Simulation summary

Calculations on SnGe3Se3Te in Pm, no. 6 (ε_biax = -4.5% in the (001) plane, all other strains zero) with rev-vdW-DF2 yield a mean distance to the nearest neighbour of 2.648 Å, a shortest distance from Se to its first shell of neighbours of 2.565 Å and a longest distance from Se to its first shell of neighbours of 2.969 Å.
Calculations on GaAgCs2Cl6 in P-3m1, no. 164 (under uniaxial strain of +2.4% in the [0001] direction, other dimensions fixed) with PBE yield a mean distance to the nearest neighbour of 2.709 Å, a shortest distance from Ag to its first shell of neighbours of 2.804 Å and a longest distance from Ag to its first shell of neighbours of 2.804 Å.
Calculations on Ga6P5As in P-4m2, no. 115 (under uniaxial strain of +1% in the [100] direction, other dimensions fixed) with PBEsol yield a mean distance to the nearest neighbour of 2.370 Å, a shortest distance from As to its first shell of neighbours of 2.425 Å and a longest distance from As to its first shell of neighbours of 2.431 Å.
Calculations on ReWV2Zr2 in C2/m, no. 12 (+3% [010]/[100] shear strain) with PBEsol yield a mean distance to the nearest neighbour of 2.731 Å, a shortest distance from V to its first shell of neighbours of 2.564 Å and a longest distance from V to its first shell of neighbours of 2.635 Å.
Calculations on a two-dimensional structure of ZrS2 (cell parameters taken from SnS2) with LDA yield a mean distance to the nearest neighbour of 2.537 Å, a height between the outermost atoms of 2.877 Å and a mean distance from the Zr site to its 6 nearest neighbours of 2.537 Å.
Calculations on Sn3La in Pm-3m, no. 221 (cell parameters taken from LaPb3) with PBE yield a mean distance to the nearest neighbour of 3.519 Å and a mean distance from the Sn site to its 12 nearest neighbours of 3.519 Å.
With PBE, we obtain for ZrTaGe2 in Pmm2 (on the lattice of ZrTaSi2) a mean distance to the nearest neighbour of 2.668 Å and a mean distance from the Ge site to its 12 nearest neighbours of 2.916 Å.
With PBE+D3(BJ), we obtain for Sn4S5Se3 in P3m1 (+3% biaxial strain in the (0001) plane, other dimensions held) a mean distance to the nearest neighbour of 2.665 Å, a shortest distance from Se to its first shell of neighbours of 2.722 Å and a longest distance from Se to its first shell of neighbours of 2.731 Å.